1. bcc Fe (Im-3m), neutral H interstitial, 32-atom cell: r²SCAN maximum atomic displacement in the host lattice 0.071 Å
2. orthorhombic Al₄GaInP₆ (C222, #21), Liᵢ×, 24-atom host supercell: PBEsol maximum atomic displacement in the host lattice 0.094 Å
3. orthorhombic B₄NP₃ (Pmm2, #25), Bᵢ×, 32-atom host supercell: PBE maximum atomic displacement in the host lattice 1.399 Å
4. NaCl-type lanthanum monoselenide, Laᵢ×, 32-atom host supercell: PBE maximum atomic displacement in the host lattice 0.369 Å
5. orthorhombic Al₃As₄Ga (Amm2, #38), Fᵢ×, 32-atom host supercell: PBEsol maximum atomic displacement in the host lattice 0.333 Å
6. bromellite (beryllium monoxide), Oᵢ×, 36-atom simulation cell, +2.4% equibiaxial strain parallel to (0001): PBE maximum atomic displacement in the host lattice 0.692 Å
7. tetragonal KLiTe (P4/nmm, #129), Teᵢ×, 24-atom simulation cell, +1.5% equibiaxial strain parallel to (001): PBEsol maximum atomic displacement in the host lattice 1.121 Å
8. triclinic GeO₆SiSn (P1, #1), Hᵢ×, 27-atom host supercell: PBEsol maximum atomic displacement in the host lattice 0.395 Å
9. rhombohedral CdMgSSe (R3m, #160), Hᵢ×, 28-atom host supercell: PBEsol maximum atomic displacement in the host lattice 0.410 Å
10. R8 germanium, Geᵢ×, 32-atom host supercell: PBEsol maximum atomic displacement in the host lattice 1.072 Å
11. Zr5CN4 (R-3m), neutral C interstitial, 30-atom cell: PBEsol maximum atomic displacement in the host lattice 0.623 Å
12. rhombohedral Ba₂LaO₆Ta (R3̄, #148), Taᵢ×, 30-atom host supercell: r²SCAN maximum atomic displacement in the host lattice 1.644 Å